Compound  Functional  Remark  Result
InAs/Al0.625Ga0.375As0.3125Sb0.6875 on Al0.125Ga0.875Sb(001)  HSE06 + SOC  -  electron barrier from the first layer into the second 1.201 eV; hole barrier from the first layer into the second -0.246 eV; calculated first layer's gap 0.251 eV; calculated second layer's gap 1.206 eV
interface of ZnS1−xTex (x = 0.3125) with ZnSe1−xTex (x = 0.125) (substrate: GaAs(001))  HSE06 + SOC  -  electron barrier from the first layer into the second -0.071 eV; hole barrier from the first layer into the second 0.109 eV; calculated first layer's gap 2.033 eV; calculated second layer's gap 2.072 eV
interface of AlxGa1−xN (x = 0.125) with GaN (substrate: GaN(10−10))  HSE06 + SOC  -  electron barrier from the first layer into the second -0.124 eV; calculated first layer's gap 3.418 eV; calculated second layer's gap 3.222 eV
interface of In0.3125Al0.6875As0.25P0.75 with GaAs1−xPx (x = 0.1875) (substrate: GaAs(110))  HSE06 + SOC  -  electron barrier from the first layer into the second -0.011 eV; hole barrier from the first layer into the second -0.634 eV; calculated first layer's gap 2.077 eV; calculated second layer's gap 1.433 eV
interface of InxGa1−xP (x = 0.3125) with GaAs (substrate: GaP0.6875Sb0.3125(001))  HSE06 + SOC  -  electron barrier from the first layer into the second -0.260 eV; hole barrier from the first layer into the second -0.403 eV; calculated first layer's gap 1.972 eV; calculated second layer's gap 1.309 eV
InP/In0.875Ga0.125As0.875P0.125 on InP(001)  HSE06 + SOC  -  electron barrier from the first layer into the second -0.404 eV; hole barrier from the first layer into the second -0.496 eV; calculated first layer's gap 1.384 eV; calculated second layer's gap 0.485 eV
interface of β-(AlxGa1−x)2O3 (x = 0.125) with β-AlxIn1−xGaO3 (x = 0.75) (substrate: β-Ga2O3(−201))  a dielectric-dependent hybrid + SOC  -  electron barrier from the first layer into the second 0.373 eV; calculated first layer's gap 5.247 eV; calculated second layer's gap 5.527 eV
interface of Si1−xGex (x = 0.375) with Si1−xSnx (x = 0.0625) (substrate: Ge(001))  HSE06 + SOC  -  electron barrier from the first layer into the second -0.173 eV; hole barrier from the first layer into the second 0.116 eV; calculated first layer's gap 0.602 eV; calculated second layer's gap 0.545 eV
interface of Zn0.625Mg0.375S0.625Se0.375 with Hg0.375Zn0.625S0.75Se0.1875Te0.0625 (substrate: GaAs(001))  HSE06 + SOC  -  electron barrier from the first layer into the second -1.056 eV; hole barrier from the first layer into the second -0.571 eV; calculated first layer's gap 3.113 eV; calculated second layer's gap 1.487 eV
In0.6875Al0.125Ga0.1875As/In0.6875Ga0.3125As on In0.6875Ga0.3125As(001)  HSE06 + SOC  -  electron barrier from the first layer into the second -0.159 eV; hole barrier from the first layer into the second -0.070 eV; calculated first layer's gap 0.687 eV; calculated second layer's gap 0.457 eV
In0.25Al0.75P/AlAs0.625P0.375 on In0.25Al0.75P(001)  HSE06 + SOC  -  electron barrier from the first layer into the second 0.006 eV; hole barrier from the first layer into the second -0.204 eV; calculated first layer's gap 2.195 eV; calculated second layer's gap 1.997 eV
interface of Al0.25Ga0.75As0.9375P0.0625 with GaAs (substrate: GaAs(001))  HSE06 + SOC  -  electron barrier from the first layer into the second -0.199 eV; hole barrier from the first layer into the second -0.168 eV; calculated first layer's gap 1.672 eV; calculated second layer's gap 1.304 eV
interface of Ge1−xSnx (x = 0.09375) with Si1−xGex (x = 0.8125) (substrate: Ge(001))  HSE06 + SOC  -  electron barrier from the first layer into the second 0.049 eV; hole barrier from the first layer into the second 0.316 eV; calculated first layer's gap 0.459 eV; calculated second layer's gap 0.824 eV
interface of PbSnO3 with CaSnO3 (substrate: PrScO3(001))  a dielectric-dependent hybrid + SOC  this method failed a lab check: barrier for electrons  electron barrier from the first layer into the second 0.256 eV
interface of In0.6875Ga0.3125As0.5P0.5 with InP (substrate: InP(110))  HSE06 + SOC  -  electron barrier from the first layer into the second 0.178 eV; hole barrier from the first layer into the second 0.279 eV; calculated first layer's gap 0.928 eV; calculated second layer's gap 1.384 eV
interface of AlxGa1−xP (x = 0.6875) with GaP (substrate: AlAs0.1875P0.8125(001))  HSE06 + SOC  -  electron barrier from the first layer into the second 0.323 eV; hole barrier from the first layer into the second -0.434 eV; calculated first layer's gap 2.150 eV; calculated second layer's gap 2.040 eV